Simulation summary

Q: What does HSEsol give for the (0 1 0) LaCrS₃ surface [Pnma] (7.5 Å thick film)?
A: The theoretical bandgap is 1.2 eV.

Q: What does r2SCAN meta-GGA give for the (11-20) surface of CrZrCN [R3m] (6.3 Å film) (remark: not the ground state)?
A: The net magnetic moment μ is 0.4 μ_B/atom.

Task: estimate the HSE06 hybrid DFT result for Hf₂MnIr₂PtAl₂ [P4̄m2].
Answer: theoretical bandgap 0.0 eV

Q: What does DFT (PBEsol) give for Ag5Au3Sn [Imm2]?
A: The formation energy is -0.1 eV per atom.

Q: What does HSE06 hybrid DFT give for a neutral zinc-on-bismuth antisite (Zn_Bi) in Pd₆ZnBi [P4/mmm] (32-atom cell, μ_i = μ_i(pure element)) (remark: doubtful: it includes the strain energy of another functional's geometry)?
A: The formation energy is 0.4 eV.

Q: What does HSE06 hybrid DFT give for lithium incorporated on the aluminum sublattice (Li_Al) in MoSi2-type Au₂Al (1 of 9 replaced)?
A: The substitution energy E_sub is -0.5 eV.

Task: estimate the r2SCAN meta-GGA result for lithium incorporated on the magnesium sublattice (Li_Mg) in CaMg₂Au₂ [I4/mmm] (1 of 10 replaced).
Answer: density of states within about 0.4 eV of the Fermi energy 0.404 states/eV per atom

Q: What does DFT (PBEsol) give for Pd₂CuIn [I4/mmm]?
A: The bulk modulus B is 164 GPa.

Task: estimate the MACE-MPA-0 (machine-learned potential) result for OsInO₄ [P2₁/c].
Answer: bulk modulus B 170 GPa

Task: estimate the HSEsol result for La₈P₄Se₃ [C2/m].
Answer: density of states within about 0.4 eV of the Fermi energy 0.436 states/eV per atom

Q: What does HSE06 hybrid DFT give for a neutral vacant titanium site (Va_Ti) (site 2 of 2) in Ti₃Rh₂NiGaAl₂ [Amm2] (27 atoms per supercell)?
A: The density of states within about 0.4 eV of the Fermi energy is 0.458 states/eV per atom.

Task: estimate the optB88-vdW result for the (101̄0) Sc₄Rh₂NiGa surface [R3̄m] (5.2 Å thick film).
Answer: E_vac − E_F 3.0 eV

Task: estimate the vdW-DF3-opt2 result for Y₅ScIn₂N₂ [I4/mmm] (remark: doubtful: it includes the strain energy of another functional's geometry).
Answer: formation energy -1.1 eV per atom

Task: estimate the TASK result for europium hydride bromide [P4/nmm].
Answer: highest spin moment of any atom 6.593 Bohr magnetons

Task: estimate the r2SCAN meta-GGA result for Fe3Pd2Pt2Ni2 [Cm].
Answer: net magnetic moment μ 1.4 μ_B/atom

Task: estimate the r2SCAN meta-GGA result for Ag₃AuIn₈ [P422] (remark: doubtful).
Answer: density of states within about 0.4 eV of the Fermi energy 0.335 states/eV per atom

Q: What does r2SCAN meta-GGA give for the (001) surface of FeCo5Ga6 [Immm] (6.0 Å film)?
A: The E_vac − E_F is 4.7 eV.

Q: What does r2SCAN meta-GGA give for the (101̄0) ZrPdSi surface [P6̄2m] (5.7 Å thick film)?
A: The theoretical bandgap is 0.0 eV.

Task: estimate the r2SCAN meta-GGA result for vanadium incorporated on the silicon sublattice in α-iron disilicide (1 of 16 replaced).
Answer: substitution energy E_sub 1.0 eV

Task: estimate the BLYP result for a neutral magnesium-on-gold antisite (Mg_Au) in Mg₇Au₂In [I4/mmm] (50 atoms per supercell).
Answer: density of states within about 0.4 eV of the Fermi energy 0.380 states/eV per atom

Q: What does MACE-MPA-0 (machine-learned potential) give for a neutral Se vacancy (site 1 of 4) in NbWMo2Se8 [Imm2] (24-atom cell, from the pure elements) (remark: doubtful: it includes the strain energy of another functional's geometry)?
A: The formation energy is 2.7 eV.

Q: What does HSE06+D3(BJ) give for a neutral vacant bismuth site (Va_Bi) in Bi₂Sb₂SeTe₅ [C2/m] (30-atom cell, μ_i = μ_i(pure element)) (remark: doubtful: it includes the strain energy of another functional's geometry)?
A: The formation energy is 3.4 eV.

Task: estimate the r2SCAN meta-GGA result for Sr₂CaAu₂ [P4/mbm].
Answer: density of states within about 0.4 eV of the Fermi energy 0.581 states/eV per atom

Q: What does r2SCAN meta-GGA give for chromium incorporated on the manganese sublattice (Cr_Mn) in MnPtNi₂N [P4/mmm] (1 of 8 replaced)?
A: The a is 3.805 angstrom, the unit-cell parameter c is 7.761 angstrom, the average bond length at the dopant site (2 nearest neighbors) is 1.968 angstrom and the relative change in volume per atom is -0.065 %.